First-principles data

- Ta$_{4}$Ba$_{3}$O$_{12}$ [No. 229], wavelength: 633, thickness: 10: DFT (PBEsol) minimum plasma energy over polarizations 3.78 eV, principal plasma energy ratio ħω_p,mid/ħω_p,max 1, photon-energy span of the optically clear window above the lowest-lying plasmon mode 2.31 eV, reflectivity R(λ = 633 nm) 1 %, Q$_{LSP}$ (−ε′/ε″) at 633 nm 0.00, lightness L* 22
- K2MnSe2 [Ibam], (010) surface: r2SCAN meta-GGA surface energy γ 0.21 J m-2